DFT results

formula, case, method, remark, ¹⁷O quadrupolar coupling constant C_Q [MHz]
amorphous InGaZnO4 of low density (5.24 g/cm³), "O atom (bonded to 1 In and 2 Ga; 3.04 Å from the defect) at interstitial H (charge -1; as a hydroxyl; nearest metals Ga at 2.5 Å, Zn at 2.5 Å, In at 2.7 Å, Zn at 3.0 Å and In at 3.1 Å)", HSE06 on r2SCAN geometries, "such values missed their lab check; a learned potential made the glass; it may ionize in a larger cell; metals trap two of the electrons, and in HSE06 such forms are almost never as stable as charge +1; includes a lasting rearrangement of the glass", 5.66